crystal; functional; remark; result
Fe2B(101)/Au(111) stack; r2SCAN+rVV10; -; "W_sep 2.90 J/m2; minimum distance across the interface d_min 2.25 Å; contact potential difference Φ(Fe2B) − Φ(Au) -1.02 eV"
Pm-3m TiRe(110) on Im-3m W(110); r2SCAN+rVV10; -; "W_sep 7.39 J/m2; minimum distance across the interface d_min 2.64 Å; contact potential difference Φ(TiRe) − Φ(W) -0.218 eV"
P63/mmc Zr(10-11) on P63/mmc NbSe2(0001); r2SCAN+rVV10; -; "W_sep 3.12 J/m2; minimum distance across the interface d_min 2.67 Å; contact potential difference Φ(Zr) − Φ(NbSe2) -1.73 eV"
InSe(0001) (P-6m2)/CaF2(111) stack; r2SCAN+rVV10; -; "W_sep 0.295 J/m2; minimum distance across the interface d_min 3.38 Å; interface dipole Δ -0.0568 eV"
Pt(110)/Bi2SiO5(110) stack; r2SCAN+rVV10; this method failed a lab check: work of separation; W_sep 1.27 J/m2
Na3Sb(10-11)/RbI(100) stack; r2SCAN+rVV10; -; "W_sep 0.303 J/m2; minimum distance across the interface d_min 3.13 Å; interface dipole Δ 0.344 eV"
Pd5B2(100)/Cu(110) stack, coincidence cell 2; r2SCAN+rVV10; -; "W_sep 3.33 J/m2; minimum distance across the interface d_min 2.43 Å; contact potential difference Φ(Pd5B2) − Φ(Cu) -0.289 eV"
LaSe(100)/PdS2(001) stack; r2SCAN+rVV10; this method failed a lab check: work of separation; W_sep 1.31 J/m2
Nb2AlC(0001)/SrSb2O6(11-20) stack; r2SCAN+rVV10; this method failed a lab check: work of separation; W_sep 4.48 J/m2
Pm-3n V3Sn(100) on I41/amd Mo2N(001); r2SCAN+rVV10; -; "W_sep 3.74 J/m2; minimum distance across the interface d_min 1.92 Å; contact potential difference Φ(V3Sn) − Φ(Mo2N) -0.125 eV"
Pa-3 PtAs2(100) on P-4m2 AlInAs2(001) [zincblende (100)]; r2SCAN+rVV10; -; "W_sep 1.17 J/m2; minimum distance across the interface d_min 2.48 Å; interface dipole Δ 1.44 eV"
polar orthorhombic hafnia-structured HfO2(100)–Pb(001) interface; r2SCAN+rVV10; this method failed a lab check: a work of adhesion's change between two substrates; "W_sep 0.380 J/m2; effective work of adhesion min(W_sep, 2γ_metal) 0.377 J/m2; contact angle 101 °"
R-3m CdCl2(0001) on Cmcm Ta3N5(001); r2SCAN+rVV10; -; "W_sep 0.336 J/m2; minimum distance across the interface d_min 2.89 Å; interface dipole Δ -0.640 eV"
GaAs(110)/SrCN2(01-12) stack; r2SCAN+rVV10; -; "W_sep 0.911 J/m2; minimum distance across the interface d_min 2.18 Å; interface dipole Δ 2.75 eV"
TbMg(110)/Cu(110) stack, coincidence cell 2; r2SCAN+rVV10; -; "W_sep 2.81 J/m2; minimum distance across the interface d_min 2.50 Å; contact potential difference Φ(TbMg) − Φ(Cu) -0.808 eV"
P63/mmc Co(10-11) on Pna21 BeSiN2(010); r2SCAN+rVV10; this method failed a lab check: work of separation; W_sep 2.61 J/m2